Relaxed structures from a DFT study of Ir(acac)3 adsorbed on Ir(111) precovered with 3.7 CH3 per nm²

They can include metastable forms and reference structures, such as a clean host or a free molecule. Learned potentials proposed many of the starting structures, and made any amorphous part.

A slab (C21H39Ir151O6), relaxed in rev-vdW-DF2 with the first 100 atoms held:
217
Lattice="13.643 0 0 -6.8215 11.8152 0 0 0 32.5" pbc="T T F"
Ir 1.364 0.788 6
Ir 4.093 0.788 6
Ir 6.821 0.788 6
Ir 9.55 0.788 6
Ir 12.279 0.788 6
Ir 0 3.151 6
Ir 2.729 3.151 6
Ir 5.457 3.151 6
Ir 8.186 3.151 6
Ir 10.914 3.151 6
Ir -1.364 5.514 6
Ir 1.364 5.514 6
Ir 4.093 5.514 6
Ir 6.822 5.514 6
Ir 9.55 5.514 6
Ir -2.729 7.877 6
Ir 0 7.877 6
Ir 2.729 7.877 6
Ir 5.457 7.877 6
Ir 8.186 7.877 6
Ir -4.093 10.24 6
Ir -1.364 10.24 6
Ir 1.364 10.24 6
Ir 4.093 10.24 6
Ir 6.822 10.24 6
Ir 0 0 8.228
Ir 2.729 0 8.228
Ir 5.457 0 8.228
Ir 8.186 0 8.228
Ir 10.914 0 8.228
Ir -1.364 2.363 8.228
Ir 1.364 2.363 8.228
Ir 4.093 2.363 8.228
Ir 6.822 2.363 8.228
Ir 9.55 2.363 8.228
Ir -2.729 4.726 8.228
Ir 0 4.726 8.228
Ir 2.729 4.726 8.228
Ir 5.457 4.726 8.228
Ir 8.186 4.726 8.228
Ir -4.093 7.089 8.228
Ir -1.364 7.089 8.228
Ir 1.364 7.089 8.228
Ir 4.093 7.089 8.228
Ir 6.821 7.089 8.228
Ir -5.457 9.452 8.228
Ir -2.729 9.452 8.228
Ir 0 9.452 8.228
Ir 2.729 9.452 8.228
Ir 5.457 9.452 8.228
Ir 0 1.575 10.456
Ir 2.729 1.575 10.456
Ir 5.457 1.575 10.456
Ir 8.186 1.575 10.456
Ir 10.914 1.575 10.456
Ir -1.364 3.938 10.456
Ir 1.364 3.938 10.456
Ir 4.093 3.938 10.456
Ir 6.822 3.938 10.456
Ir 9.55 3.938 10.456
Ir -2.729 6.301 10.456
Ir 0 6.301 10.456
Ir 2.729 6.301 10.456
Ir 5.457 6.301 10.456
Ir 8.186 6.301 10.456
Ir -4.093 8.665 10.456
Ir -1.364 8.665 10.456
Ir 1.364 8.665 10.456
Ir 4.093 8.665 10.456
Ir 6.821 8.665 10.456
Ir -5.457 11.027 10.456
Ir -2.729 11.027 10.456
Ir 0 11.027 10.456
Ir 2.729 11.027 10.456
Ir 5.457 11.027 10.456
Ir 1.364 0.788 12.684
Ir 4.093 0.788 12.684
Ir 6.821 0.788 12.684
Ir 9.55 0.788 12.684
Ir 12.279 0.788 12.684
Ir 0 3.151 12.684
Ir 2.729 3.151 12.684
Ir 5.457 3.151 12.684
Ir 8.186 3.151 12.684
Ir 10.914 3.151 12.684
Ir -1.364 5.514 12.684
Ir 1.364 5.514 12.684
Ir 4.093 5.514 12.684
Ir 6.822 5.514 12.684
Ir 9.55 5.514 12.684
Ir -2.729 7.877 12.684
Ir 0 7.877 12.684
Ir 2.729 7.877 12.684
Ir 5.457 7.877 12.684
Ir 8.186 7.877 12.684
Ir -4.093 10.24 12.684
Ir -1.364 10.24 12.684
Ir 1.364 10.24 12.684
Ir 4.093 10.24 12.684
Ir 6.822 10.24 12.684
Ir 2.735 0 14.904
Ir 10.932 0.001 14.905
Ir 13.632 0.015 14.934
Ir -1.345 2.369 14.938
Ir 1.353 2.362 14.915
Ir 4.097 2.36 14.889
Ir 6.823 2.37 14.919
Ir 9.56 2.358 14.895
Ir -2.717 4.717 14.906
Ir -0.011 4.732 14.931
Ir 2.729 4.723 14.891
Ir 5.452 4.733 14.907
Ir 8.163 4.712 14.934
Ir -1.355 7.081 14.905
Ir 1.351 7.08 14.905
Ir 4.102 7.085 14.905
Ir 6.807 7.078 14.921
Ir 9.543 7.078 14.898
Ir -2.727 9.462 14.899
Ir -0.005 9.462 14.898
Ir 2.73 9.453 14.884
Ir 5.46 9.466 14.906
Ir 8.181 9.454 14.886
Ir -1.367 11.8 14.925
Ir 1.352 11.812 14.909
Ir 2.706 6.31 17.042
Ir 2.751 1.588 17.053
Ir 5.461 1.556 17.055
Ir 8.207 1.571 17.075
Ir 10.903 1.566 17.07
Ir 4.127 3.921 17.145
Ir 9.549 3.935 17.069
Ir 1.39 3.952 17.063
Ir -2.743 6.311 17.056
Ir 8.18 6.301 17.092
Ir -4.105 8.664 17.057
Ir -1.379 8.66 17.054
Ir 1.383 8.675 17.05
Ir 4.078 8.674 17.062
Ir 6.836 8.665 17.072
Ir -5.461 11.005 17.053
Ir 2.735 11.03 17.06
Ir 0.041 1.587 17.202
Ir -1.395 3.948 17.205
Ir 6.833 3.92 17.172
Ir 0.008 6.335 17.224
Ir 5.451 6.35 17.221
Ir -2.753 11.02 17.217
Ir 0.017 11.009 17.198
Ir 5.451 11.013 17.215
C 4.782 4.26 19.13
O 6.153 3.798 19.199
C 4.75 5.768 19.21
H 3.683 6.107 19.153
C 0.416 1.614 19.291
C -1.697 3.998 19.305
C 0.19 6.562 19.327
C 5.398 10.84 19.319
C 0.214 10.898 19.301
C -2.965 11.072 19.326
H -3.139 7.16 19.5
H 0.878 0.67 19.614
H 1.079 2.445 19.571
H 11.379 3.114 19.622
H -2.268 4.89 19.599
H 0.733 7.485 19.583
H 4.507 10.283 19.631
H 1.275 10.862 19.588
H -4.025 11.066 19.62
H 4.331 0.171 19.71
H 0.742 5.702 19.735
H -4.582 8.143 19.733
H -0.288 9.997 19.682
H 6.301 10.315 19.666
H -0.244 11.796 19.733
H 12.19 0.024 19.759
H 10.014 0.847 19.816
H -0.547 1.747 19.799
H -0.714 4.016 19.791
H -0.812 6.601 19.775
H -2.468 10.191 19.754
H 2.813 3.878 19.872
H 3.907 2.478 20.022
H 4.068 8.162 20.049
C 3.843 3.572 20.112
O 8.338 5.661 20.162
C -3.847 7.52 20.272
C 5.244 6.397 20.433
O 8.603 2.887 20.623
C 4.786 7.776 20.786
H 5.652 8.454 20.819
C 9.887 0.956 20.909
C 9.112 6.362 20.926
Ir 7.154 4.216 20.967
H -3.299 8.137 20.995
C 8.629 1.722 21.178
H 4.061 3.855 21.153
H 10.756 1.522 21.282
O 5.937 5.806 21.316
H 3.054 11.777 21.37
H 4.338 7.764 21.791
C 7.609 1.151 21.949
O 5.953 2.879 21.879
H 4.556 0.55 22.212
C 6.353 1.706 22.22
H 7.788 0.144 22.321
C 9.381 6.148 22.289
H -3.53 6.819 22.734
O 7.888 4.371 22.825
C 5.311 0.892 22.939
C 8.816 5.2 23.144
H 5.746 0.011 23.425
H 4.796 1.515 23.683
C 9.264 5.094 24.575
H 9.71 4.102 24.745
H 9.999 5.865 24.833
H 8.395 5.178 25.243

A slab (C21H39Ir151O6), relaxed in rev-vdW-DF2 with the first 100 atoms held:
217
Lattice="13.643 0 0 -6.8215 11.8152 0 0 0 32.5" pbc="T T F"
Ir 1.364 0.788 6
Ir 4.093 0.788 6
Ir 6.821 0.788 6
Ir 9.55 0.788 6
Ir 12.279 0.788 6
Ir 0 3.151 6
Ir 2.729 3.151 6
Ir 5.457 3.151 6
Ir 8.186 3.151 6
Ir 10.914 3.151 6
Ir -1.364 5.514 6
Ir 1.364 5.514 6
Ir 4.093 5.514 6
Ir 6.822 5.514 6
Ir 9.55 5.514 6
Ir -2.729 7.877 6
Ir 0 7.877 6
Ir 2.729 7.877 6
Ir 5.457 7.877 6
Ir 8.186 7.877 6
Ir -4.093 10.24 6
Ir -1.364 10.24 6
Ir 1.364 10.24 6
Ir 4.093 10.24 6
Ir 6.822 10.24 6
Ir 0 0 8.228
Ir 2.729 0 8.228
Ir 5.457 0 8.228
Ir 8.186 0 8.228
Ir 10.914 0 8.228
Ir -1.364 2.363 8.228
Ir 1.364 2.363 8.228
Ir 4.093 2.363 8.228
Ir 6.822 2.363 8.228
Ir 9.55 2.363 8.228
Ir -2.729 4.726 8.228
Ir 0 4.726 8.228
Ir 2.729 4.726 8.228
Ir 5.457 4.726 8.228
Ir 8.186 4.726 8.228
Ir -4.093 7.089 8.228
Ir -1.364 7.089 8.228
Ir 1.364 7.089 8.228
Ir 4.093 7.089 8.228
Ir 6.821 7.089 8.228
Ir -5.457 9.452 8.228
Ir -2.729 9.452 8.228
Ir 0 9.452 8.228
Ir 2.729 9.452 8.228
Ir 5.457 9.452 8.228
Ir 0 1.575 10.456
Ir 2.729 1.575 10.456
Ir 5.457 1.575 10.456
Ir 8.186 1.575 10.456
Ir 10.914 1.575 10.456
Ir -1.364 3.938 10.456
Ir 1.364 3.938 10.456
Ir 4.093 3.938 10.456
Ir 6.822 3.938 10.456
Ir 9.55 3.938 10.456
Ir -2.729 6.301 10.456
Ir 0 6.301 10.456
Ir 2.729 6.301 10.456
Ir 5.457 6.301 10.456
Ir 8.186 6.301 10.456
Ir -4.093 8.665 10.456
Ir -1.364 8.665 10.456
Ir 1.364 8.665 10.456
Ir 4.093 8.665 10.456
Ir 6.821 8.665 10.456
Ir -5.457 11.027 10.456
Ir -2.729 11.027 10.456
Ir 0 11.027 10.456
Ir 2.729 11.027 10.456
Ir 5.457 11.027 10.456
Ir 1.364 0.788 12.684
Ir 4.093 0.788 12.684
Ir 6.821 0.788 12.684
Ir 9.55 0.788 12.684
Ir 12.279 0.788 12.684
Ir 0 3.151 12.684
Ir 2.729 3.151 12.684
Ir 5.457 3.151 12.684
Ir 8.186 3.151 12.684
Ir 10.914 3.151 12.684
Ir -1.364 5.514 12.684
Ir 1.364 5.514 12.684
Ir 4.093 5.514 12.684
Ir 6.822 5.514 12.684
Ir 9.55 5.514 12.684
Ir -2.729 7.877 12.684
Ir 0 7.877 12.684
Ir 2.729 7.877 12.684
Ir 5.457 7.877 12.684
Ir 8.186 7.877 12.684
Ir -4.093 10.24 12.684
Ir -1.364 10.24 12.684
Ir 1.364 10.24 12.684
Ir 4.093 10.24 12.684
Ir 6.822 10.24 12.684
Ir 0.004 0.01 14.891
Ir 2.729 0.012 14.905
Ir 8.171 0.003 14.929
Ir 10.914 0 14.884
Ir -1.361 2.385 14.918
Ir 4.088 2.353 14.918
Ir 6.836 2.357 14.902
Ir 9.54 2.354 14.906
Ir -0.008 4.724 14.902
Ir 2.727 4.72 14.908
Ir 5.459 4.738 14.912
Ir 8.185 4.739 14.907
Ir 10.918 4.718 14.901
Ir -1.369 7.085 14.875
Ir 1.371 7.087 14.884
Ir 4.109 7.1 14.93
Ir 6.82 7.076 14.93
Ir 9.531 7.096 14.927
Ir -2.741 9.441 14.899
Ir 2.738 9.449 14.904
Ir 5.455 9.44 14.909
Ir 8.191 9.436 14.909
Ir 0.003 9.464 14.904
Ir -1.35 11.808 14.897
Ir 1.384 2.384 14.974
Ir -2.74 6.314 17.029
Ir 2.727 6.318 17.045
Ir -1.361 8.638 17.038
Ir 1.373 8.653 17.047
Ir -5.474 11.016 17.049
Ir -2.711 11.025 17.041
Ir -0.018 1.572 17.081
Ir 5.475 1.565 17.056
Ir 10.927 1.557 17.07
Ir 4.106 3.921 17.065
Ir 6.819 3.921 17.054
Ir 9.547 3.928 17.055
Ir 0.01 6.304 17.113
Ir 6.822 8.672 17.07
Ir 2.739 11.04 17.051
Ir 5.461 11.04 17.065
Ir 8.197 1.579 17.23
Ir -1.395 3.922 17.22
Ir 1.381 3.962 17.159
Ir 5.436 6.283 17.205
Ir 8.19 6.279 17.204
Ir -4.073 8.683 17.226
Ir 4.089 8.703 17.219
Ir -0.011 10.986 17.212
Ir 2.742 1.552 17.265
H -2.127 5.531 19.139
C 0.024 5.659 19.106
C -1.245 4.842 19.205
O 1.175 4.787 19.169
C 8.395 1.665 19.333
C 5.172 6.058 19.298
C 8.296 6.076 19.311
C -3.79 8.806 19.326
C 3.942 8.97 19.321
C -0.076 10.585 19.297
H 5.585 1.448 19.403
H -5.47 10.749 19.43
H -0.537 9.611 19.513
H 3.42 0.26 19.551
C 2.88 1.214 19.567
H 9.419 1.389 19.62
H 5.676 5.144 19.639
H 7.857 5.12 19.63
H 4.107 5.987 19.564
H 9.339 6.121 19.648
H -3.313 9.754 19.616
H 3.423 9.907 19.572
H 8.183 2.682 19.692
H -3.144 7.983 19.665
H 4.957 9.007 19.745
H 0.947 10.581 19.701
H 7.698 0.961 19.798
H 5.619 6.93 19.792
H 7.736 6.9 19.771
H 3.387 8.124 19.75
H -4.766 8.72 19.823
H -0.672 11.357 19.802
C 1.485 1.044 19.936
H -0.754 7.489 19.892
H 10.086 3.848 19.976
H 1.026 7.383 19.977
C 3.716 2.28 20.086
C 0.092 6.815 20.093
C -5.888 11.484 20.139
H 6.661 11.492 20.065
C 5.18 2.043 20.242
O 0.692 1.986 20.251
H 5.723 2.993 20.309
C -1.477 4.109 20.443
O 3.312 3.391 20.555
C 10.781 3.682 20.806
Ir 1.383 3.749 20.896
H 10.784 2.616 21.072
H 0.017 6.465 21.136
H 5.341 1.472 21.174
H -5.595 11.168 21.158
O -0.59 3.919 21.335
O 2.115 5.469 21.635
H 10.446 4.245 21.693
H 4.207 6.974 22.346
O 1.636 2.704 22.615
C 2.697 5.533 22.778
H 2.656 7.675 22.824
C 3.359 6.858 23.04
C 2.234 3.211 23.637
C 2.755 4.508 23.739
H 3.722 6.943 24.07
H 2.879 1.349 24.476
H 3.26 4.753 24.672
C 2.354 2.261 24.799
H 1.35 1.956 25.126
H 2.889 2.707 25.644

A slab (C21H39Ir151O6), relaxed in rev-vdW-DF2 with the first 100 atoms held:
217
Lattice="13.643 0 0 -6.8215 11.8152 0 0 0 32.5" pbc="T T F"
Ir 1.364 0.788 6
Ir 4.093 0.788 6
Ir 6.821 0.788 6
Ir 9.55 0.788 6
Ir 12.279 0.788 6
Ir 0 3.151 6
Ir 2.729 3.151 6
Ir 5.457 3.151 6
Ir 8.186 3.151 6
Ir 10.914 3.151 6
Ir -1.364 5.514 6
Ir 1.364 5.514 6
Ir 4.093 5.514 6
Ir 6.822 5.514 6
Ir 9.55 5.514 6
Ir -2.729 7.877 6
Ir 0 7.877 6
Ir 2.729 7.877 6
Ir 5.457 7.877 6
Ir 8.186 7.877 6
Ir -4.093 10.24 6
Ir -1.364 10.24 6
Ir 1.364 10.24 6
Ir 4.093 10.24 6
Ir 6.822 10.24 6
Ir 0 0 8.228
Ir 2.729 0 8.228
Ir 5.457 0 8.228
Ir 8.186 0 8.228
Ir 10.914 0 8.228
Ir -1.364 2.363 8.228
Ir 1.364 2.363 8.228
Ir 4.093 2.363 8.228
Ir 6.822 2.363 8.228
Ir 9.55 2.363 8.228
Ir -2.729 4.726 8.228
Ir 0 4.726 8.228
Ir 2.729 4.726 8.228
Ir 5.457 4.726 8.228
Ir 8.186 4.726 8.228
Ir -4.093 7.089 8.228
Ir -1.364 7.089 8.228
Ir 1.364 7.089 8.228
Ir 4.093 7.089 8.228
Ir 6.821 7.089 8.228
Ir -5.457 9.452 8.228
Ir -2.729 9.452 8.228
Ir 0 9.452 8.228
Ir 2.729 9.452 8.228
Ir 5.457 9.452 8.228
Ir 0 1.575 10.456
Ir 2.729 1.575 10.456
Ir 5.457 1.575 10.456
Ir 8.186 1.575 10.456
Ir 10.914 1.575 10.456
Ir -1.364 3.938 10.456
Ir 1.364 3.938 10.456
Ir 4.093 3.938 10.456
Ir 6.822 3.938 10.456
Ir 9.55 3.938 10.456
Ir -2.729 6.301 10.456
Ir 0 6.301 10.456
Ir 2.729 6.301 10.456
Ir 5.457 6.301 10.456
Ir 8.186 6.301 10.456
Ir -4.093 8.665 10.456
Ir -1.364 8.665 10.456
Ir 1.364 8.665 10.456
Ir 4.093 8.665 10.456
Ir 6.821 8.665 10.456
Ir -5.457 11.027 10.456
Ir -2.729 11.027 10.456
Ir 0 11.027 10.456
Ir 2.729 11.027 10.456
Ir 5.457 11.027 10.456
Ir 1.364 0.788 12.684
Ir 4.093 0.788 12.684
Ir 6.821 0.788 12.684
Ir 9.55 0.788 12.684
Ir 12.279 0.788 12.684
Ir 0 3.151 12.684
Ir 2.729 3.151 12.684
Ir 5.457 3.151 12.684
Ir 8.186 3.151 12.684
Ir 10.914 3.151 12.684
Ir -1.364 5.514 12.684
Ir 1.364 5.514 12.684
Ir 4.093 5.514 12.684
Ir 6.822 5.514 12.684
Ir 9.55 5.514 12.684
Ir -2.729 7.877 12.684
Ir 0 7.877 12.684
Ir 2.729 7.877 12.684
Ir 5.457 7.877 12.684
Ir 8.186 7.877 12.684
Ir -4.093 10.24 12.684
Ir -1.364 10.24 12.684
Ir 1.364 10.24 12.684
Ir 4.093 10.24 12.684
Ir 6.822 10.24 12.684
Ir 13.629 0.013 14.935
Ir -1.348 2.366 14.932
Ir 1.353 2.358 14.91
Ir 4.096 2.361 14.889
Ir 6.824 2.369 14.914
Ir 9.562 2.357 14.893
Ir -2.721 4.715 14.903
Ir -0.008 4.718 14.906
Ir 2.732 4.722 14.894
Ir 5.451 4.733 14.908
Ir 8.164 4.712 14.936
Ir -1.361 7.094 14.885
Ir 1.363 7.1 14.905
Ir 4.099 7.087 14.901
Ir 6.806 7.077 14.921
Ir 9.539 7.078 14.892
Ir 2.716 9.448 14.906
Ir -2.724 9.467 14.902
Ir 0.01 9.46 14.926
Ir 5.454 9.466 14.911
Ir 8.179 9.455 14.885
Ir -4.088 11.814 14.905
Ir -1.368 11.798 14.931
Ir 1.353 11.807 14.91
Ir 4.106 11.811 14.914
Ir 5.449 1.565 17.048
Ir 2.704 6.297 17.04
Ir 2.747 1.59 17.053
Ir 8.217 1.58 17.066
Ir 10.905 1.575 17.077
Ir 9.561 3.936 17.072
Ir 1.383 3.954 17.062
Ir -2.736 6.316 17.055
Ir -0.014 6.306 17.063
Ir 8.183 6.302 17.089
Ir -1.382 8.649 17.063
Ir -4.105 8.66 17.056
Ir 4.086 8.665 17.059
Ir 6.837 8.663 17.073
Ir -5.464 11.009 17.051
Ir 2.735 11.034 17.063
Ir 0.035 1.591 17.199
Ir 4.128 3.926 17.157
Ir 6.839 3.919 17.165
Ir -1.379 3.965 17.216
Ir 5.452 6.344 17.22
Ir 1.367 8.644 17.214
Ir -2.763 11.018 17.214
Ir 0.007 11.041 17.18
Ir 5.451 11.012 17.217
C 4.812 4.251 19.139
O 6.181 3.776 19.192
C 4.801 5.758 19.227
H 3.742 6.114 19.186
C 0.395 1.63 19.291
C -1.52 4.189 19.322
C 1.4 8.422 19.324
C 5.415 10.815 19.319
C -3.02 11.037 19.32
C 0.13 11.307 19.271
H 6.505 0.454 19.557
H 0.833 0.677 19.622
H 1.076 2.446 19.567
H -1.995 5.144 19.588
H -3.1 7.203 19.559
H 1.838 7.456 19.614
H 6.294 10.242 19.65
H 4.501 10.298 19.637
H -4.084 10.992 19.598
H 1.181 11.302 19.586
H 4.239 0.146 19.724
H 11.511 3.373 19.728
H -0.507 4.165 19.748
H -4.603 8.112 19.71
H 0.37 8.462 19.705
H -2.505 10.165 19.746
H 10.175 0.908 19.839
H -0.569 1.79 19.791
H 1.99 9.239 19.766
H -0.404 10.489 19.771
H 5.441 11.81 19.768
H 2.852 3.882 19.912
H 3.935 2.47 20.028
H 4.26 8.195 20.035
C 3.882 3.564 20.129
O 8.356 5.645 20.16
C -3.863 7.532 20.289
C 5.318 6.369 20.449
O 8.672 2.869 20.594
C 4.917 7.766 20.8
C 10.041 1.009 20.931
C 9.125 6.348 20.927
H 5.816 8.394 20.888
Ir 7.203 4.171 20.955
H -3.382 8.181 21.031
C 8.756 1.731 21.196
H 4.124 3.833 21.168
H 10.888 1.605 21.307
O 5.984 5.751 21.335
H 10.063 0.015 21.393
H 4.415 7.767 21.78
O 6.034 2.792 21.854
C 7.77 1.149 22.001
H 4.761 0.39 22.218
C 6.484 1.65 22.237
C 9.414 6.114 22.283
H 7.994 0.164 22.409
H -3.502 6.789 22.731
O 7.951 4.309 22.807
C 5.469 0.804 22.955
C 8.873 5.144 23.128
H -0.883 11.786 23.49
H 4.893 1.423 23.656
C 9.346 5.015 24.55
H 9.821 4.032 24.688
H 10.063 5.798 24.816
H 8.485 5.057 25.232

A slab (C21H39Ir151O6), relaxed in rev-vdW-DF2 with the first 100 atoms held:
217
Lattice="13.643 0 0 -6.8215 11.8152 0 0 0 32.5" pbc="T T F"
Ir 1.364 0.788 6
Ir 4.093 0.788 6
Ir 6.821 0.788 6
Ir 9.55 0.788 6
Ir 12.279 0.788 6
Ir 0 3.151 6
Ir 2.729 3.151 6
Ir 5.457 3.151 6
Ir 8.186 3.151 6
Ir 10.914 3.151 6
Ir -1.364 5.514 6
Ir 1.364 5.514 6
Ir 4.093 5.514 6
Ir 6.822 5.514 6
Ir 9.55 5.514 6
Ir -2.729 7.877 6
Ir 0 7.877 6
Ir 2.729 7.877 6
Ir 5.457 7.877 6
Ir 8.186 7.877 6
Ir -4.093 10.24 6
Ir -1.364 10.24 6
Ir 1.364 10.24 6
Ir 4.093 10.24 6
Ir 6.822 10.24 6
Ir 0 0 8.228
Ir 2.729 0 8.228
Ir 5.457 0 8.228
Ir 8.186 0 8.228
Ir 10.914 0 8.228
Ir -1.364 2.363 8.228
Ir 1.364 2.363 8.228
Ir 4.093 2.363 8.228
Ir 6.822 2.363 8.228
Ir 9.55 2.363 8.228
Ir -2.729 4.726 8.228
Ir 0 4.726 8.228
Ir 2.729 4.726 8.228
Ir 5.457 4.726 8.228
Ir 8.186 4.726 8.228
Ir -4.093 7.089 8.228
Ir -1.364 7.089 8.228
Ir 1.364 7.089 8.228
Ir 4.093 7.089 8.228
Ir 6.821 7.089 8.228
Ir -5.457 9.452 8.228
Ir -2.729 9.452 8.228
Ir 0 9.452 8.228
Ir 2.729 9.452 8.228
Ir 5.457 9.452 8.228
Ir 0 1.575 10.456
Ir 2.729 1.575 10.456
Ir 5.457 1.575 10.456
Ir 8.186 1.575 10.456
Ir 10.914 1.575 10.456
Ir -1.364 3.938 10.456
Ir 1.364 3.938 10.456
Ir 4.093 3.938 10.456
Ir 6.822 3.938 10.456
Ir 9.55 3.938 10.456
Ir -2.729 6.301 10.456
Ir 0 6.301 10.456
Ir 2.729 6.301 10.456
Ir 5.457 6.301 10.456
Ir 8.186 6.301 10.456
Ir -4.093 8.665 10.456
Ir -1.364 8.665 10.456
Ir 1.364 8.665 10.456
Ir 4.093 8.665 10.456
Ir 6.821 8.665 10.456
Ir -5.457 11.027 10.456
Ir -2.729 11.027 10.456
Ir 0 11.027 10.456
Ir 2.729 11.027 10.456
Ir 5.457 11.027 10.456
Ir 1.364 0.788 12.684
Ir 4.093 0.788 12.684
Ir 6.821 0.788 12.684
Ir 9.55 0.788 12.684
Ir 12.279 0.788 12.684
Ir 0 3.151 12.684
Ir 2.729 3.151 12.684
Ir 5.457 3.151 12.684
Ir 8.186 3.151 12.684
Ir 10.914 3.151 12.684
Ir -1.364 5.514 12.684
Ir 1.364 5.514 12.684
Ir 4.093 5.514 12.684
Ir 6.822 5.514 12.684
Ir 9.55 5.514 12.684
Ir -2.729 7.877 12.684
Ir 0 7.877 12.684
Ir 2.729 7.877 12.684
Ir 5.457 7.877 12.684
Ir 8.186 7.877 12.684
Ir -4.093 10.24 12.684
Ir -1.364 10.24 12.684
Ir 1.364 10.24 12.684
Ir 4.093 10.24 12.684
Ir 6.822 10.24 12.684
Ir 10.927 0 14.915
Ir 13.631 0.006 14.937
Ir -1.354 2.357 14.915
Ir 1.35 2.355 14.917
Ir 4.091 2.359 14.897
Ir 6.83 2.358 14.89
Ir 9.557 2.37 14.919
Ir -0.005 4.735 14.914
Ir 2.725 4.724 14.893
Ir 5.462 4.725 14.893
Ir 8.204 4.719 14.911
Ir 10.907 4.719 14.914
Ir -4.087 7.099 14.911
Ir -1.356 7.082 14.913
Ir 1.35 7.084 14.911
Ir 4.095 7.092 14.894
Ir 6.827 7.09 14.896
Ir -2.735 9.442 14.908
Ir -5.45 9.451 14.908
Ir -0.002 9.461 14.91
Ir 2.73 9.457 14.889
Ir 5.464 9.47 14.916
Ir -4.096 11.813 14.894
Ir -1.352 11.805 14.909
Ir 1.359 11.811 14.911
Ir 2.744 1.571 17.073
Ir 5.462 1.586 17.075
Ir 8.178 1.576 17.073
Ir 10.912 1.577 17.074
Ir -1.372 3.943 17.074
Ir 4.093 3.94 17.087
Ir 6.803 3.935 17.07
Ir 1.383 3.951 17.069
Ir -2.729 6.301 17.067
Ir 2.741 6.296 17.073
Ir 5.459 6.299 17.077
Ir 8.172 6.302 17.07
Ir 4.084 8.647 17.069
Ir 6.824 8.649 17.069
Ir -1.365 8.665 17.062
Ir 1.384 8.671 17.064
Ir -5.441 11.027 17.068
Ir -2.734 11.037 17.068
Ir 2.726 11.027 17.07
Ir 0.017 1.596 17.217
Ir 9.537 3.937 17.225
Ir 0.01 6.309 17.221
Ir -4.094 8.667 17.228
Ir 0.003 11.022 17.229
Ir 5.441 11.008 17.215
C 0.17 1.768 19.326
C 9.403 3.936 19.337
C 0.083 6.417 19.338
C -4.073 8.661 19.35
C 5.349 10.799 19.325
C 0.02 10.944 19.347
H 0.673 2.699 19.625
H 4.84 9.867 19.605
H 7.205 0.088 19.739
H 0.745 0.915 19.714
H 10.057 3.148 19.735
H 8.367 3.742 19.651
H 9.721 4.916 19.719
H 0.575 5.517 19.735
H -0.942 6.488 19.728
H 0.652 7.304 19.654
H 8.814 7.955 19.721
H -3.077 8.359 19.707
H -4.301 9.671 19.721
H 0.685 10.136 19.685
H -1 10.754 19.713
H 6.372 10.788 19.727
H 4.793 11.651 19.739
H -0.842 1.756 19.753
H 5.232 1.743 19.906
H 5.316 6.337 19.926
H 5.097 4.038 20.008
H 3.708 7.098 20.048
H 3.633 0.985 20.124
H -1.371 4.181 20.528
C 4.439 1.537 20.637
C 4.489 6.561 20.615
C 4.334 4.05 20.788
C 3.887 2.796 21.24
C 3.908 5.318 21.224
H 4.829 0.884 21.433
H 4.84 7.234 21.411
C -1.664 4.305 21.579
H -2.454 5.062 21.654
H 11.571 3.34 21.921
O 0.586 3.971 22.142
O 3.03 5.55 22.136
O 3.014 2.587 22.164
C -0.469 4.654 22.42
Ir 2.251 4.082 23.259
C -0.586 5.631 23.422
H -1.547 6.141 23.482
O 3.981 4.146 24.275
O 1.391 2.673 24.404
C 0.385 6.023 24.354
O 1.565 5.526 24.478
H 6.354 3.264 25.051
H 0.759 7.974 25.142
C 4.225 3.337 25.245
H 0.933 0.263 25.349
C 0.085 7.126 25.334
H -0.953 7.47 25.261
C 2.028 2.099 25.361
C 3.344 2.377 25.768
C 5.605 3.488 25.826
C 1.231 1.038 26.071
H 5.762 4.531 26.134
H 0.285 6.776 26.357
H 0.307 1.478 26.472
H 3.724 1.782 26.598
H 5.767 2.826 26.684
H 1.795 0.575 26.888
